Computed values

compound  symmetry  case  method  remark  surface energy per unit area [J m⁻²]
Sc3In2AlN6 (scandium indium aluminum nitride)  C2/m, #12  (100) face, 9.5 Å thick  PBEsol  -  2.02
rocksalt SbSn (110)  Fm-3m, #225  8.6 Å thick  PBE  doubtful: it includes the strain energy of another functional's geometry  0.22